{"formula": "monoclinic hafnium dioxide", "case": "H in an interstitial position adjacent to H in an interstitial position (H_{i}–H_{i})", "xc": "HSE06", "magnetic moment (q = +2) [μ_B]": 0, "magnetic moment (q = 0) [μ_B]": 0, "magnetic moment (q = -2) [μ_B]": 0}